Simulation summary

Formula & Symmetry & Case & Functional & Result \\
\hline
Ba3Fe2RhO9 & P63mc & - & r²SCAN+U & rms thermal displacement of O atoms parallel to c at 298 K 0.089 angstrom; root mean square atomic displacement (O, ⊥ c, 298 K) 0.088 angstrom \\
Sr$_{6}$Y$_{2}$Al$_{4}$O$_{15}$ & C2, monoclinic & conduction-band electrons & r²SCAN+SOC & thermoelectric power at room temperature and a carrier density of 1e+18 cm⁻³ -389 uV/K; thermoelectric power at room temperature and a carrier density of 1e+19 cm⁻³ -199 uV/K; thermoelectric power at room temperature and a carrier density of 1e+20 cm⁻³ -62 uV/K \\